DFT results

[r2SCAN] CaGeO3 perovskite (space group Pnma): formation enthalpy = -2.5 eV per atom; vs observed: CaGeO3 (triclinic, P-1): formation enthalpy -1285.3 kJ/mol (298 K)